Computed values

According to r2SCAN, MnP-type IrSi (Pnma) has a transport spin polarization (negative if minority spins dominate) of 0.00 %, a smallest principal plasma frequency of 1.84 eV, a maximum plasma frequency over all directions of 5.66 eV, a ρλ product of 17.1 10⁻¹⁶ Ω m², a resistivity–mean free path product along the most favorable axis of 8.2 10⁻¹⁶ Ω m² and a highest ρλ among the transport axes of 67.6 10⁻¹⁶ Ω m².